First-principles data

crystal & symmetry & theory & remark & effective mass of electrons [m0] \\
\hline
tetragonal BaCaW2O8 & I-4 & DFT-LDA & doubtful & 1.86 \\
B3N2P & Imm2 & GFN1-xTB (tight binding) & - & 0.65 \\
monoclinic CdIn2Se2Te2 & C2 & DFT-LDA & - & 0.07 \\
tetragonal Cs2TaOI4Br & I4mm & WC & - & 0.59 \\
trigonal HgAlTeI & P3m1 & BEEF-vdW & - & 0.21 \\
Cs3Ag3As2 & R-3m & DFT-LDA & - & 0.36 \\
InGa2Al3As4BiSb & Cm & HSE & - & 0.08 \\
rhombohedral CdZnGa4O8 & R3m & DFT-LDA & - & 0.21 \\
monoclinic Mg2Zn2SnPbO8 & C2/m & r²SCAN & - & 0.27 \\
monoclinic Fr2Li3Br5 & C2/m & GGA-PBEsol & - & 0.32 \\
monoclinic Zn2Sn2S3Se & Cm & GGA-PBEsol & - & 0.63 \\
Ba2SrAs2 & P-3m1 & DFT-LDA & - & 0.42 \\
cubic Ag2LiGaF6 & Fm-3m & rev-vdW-DF2 & - & 0.45 \\
cubic gallium orthotantalate (GaTaO4) & F-43m & WC & - & 0.91 \\
Al4P2AsSb & R3m & TASK & - & 0.33 \\
AlNbO4 & F-43m & AM05 & - & 2.38 \\